DFT results

With r2SCAN-D4//ωB97X-D3(BJ), we obtain for the gas-phase dissociative ionization e⁻ + ZrCl4(NMe3) → ZrCl3(NMe3) + Cl⁺ + 2 e⁻ (remark: not checked against measurements) a thermochemical threshold at 0 K of 17.76 eV.